Computed values

crystal; symmetry; case; method; remark; result
amorphous mixed oxide of indium, gallium and zinc in the atomic proportions 4:1:1; -; "In atom (bonded to 5 O; 3.56 Å from the defect) at an O vacancy (charge +2; the missing O was bonded to 4 In; nearest metals In at 2.2 Å, In at 2.4 Å, In at 2.5 Å, In at 2.7 Å and In at 3.6 Å)"; r2SCAN; "not checked against measurements; a learned potential made the glass; without the cell's charged background, about 0.2 eV higher per unit of positive charge; with the core hole its sign may differ"; "In 1s BE shift (initial state only) vs. mean In BE of the defect-free film 0.47 eV; initial-state In 1s core-level binding energy shift relative to the same atom in the defect-free structure 0.24 eV"
baddeleyite-type hafnium(IV) oxide; -; Rh-for-Hf substitution, charge +2, spin 3/2, about C1 symmetry, nucleus: O with 1 Rh at 1.90 Å and 2 Hf at 2.13 Å, 1.9 Å from the atom with the most spin; DD-PBE0 on HSE06 geometries; a lower, rearranged state exists; "Fermi contact hyperfine coupling a_iso of ¹⁷O -4.14 MHz; anisotropic ¹⁷O hyperfine coupling constant b (A∥ = a + 2b) -7.83 MHz; ¹⁷O nuclear quadrupole coupling e²Qq/h -6.31 MHz; Voronoi atomic spin population ρ 0.119 electrons"
amorphous indium gallium oxide with an atomic In:Ga ratio of 1:1; -; "O atom (bonded to 1 In and 2 Ga; 2.54 Å from the defect) at an O vacancy with one H 3.3 Å away (charge -1; as H on metal; the missing O was bonded to 1 In and 2 Ga; the metals nearest to the vacant site are In at 1.5 Å, Ga at 1.7 Å, Ga at 2.7 Å, Ga at 3.5 Å and In at 3.7 Å)"; r2SCAN; "such values missed their lab check; a learned potential made the glass; metals trap two of the electrons, and in HSE06 such forms are almost never as stable as charge +1"; "nuclear quadrupole coupling constant C_Q of ¹⁷O 5.45 MHz; electric-field-gradient (EFG) asymmetry η 0.48"
tantalum(III) nitride; Fm-3m, no. 225; chlorine atoms randomly occupying nitrogen lattice sites, 12.0 defects per 100 lattice sites, i.e. 24% of the N sublattice; PBEsol; "the perfect host distorts too; the lattice partly rebuilt itself on relaxing; a cell changed shape, which a film might not allow; not fully relaxed"; "crystal density 12.8 g/cm3; volume dilatation referred to a perfect lattice of as many sites (uncertain by no less than 0.5 percentage points) 23.5 %"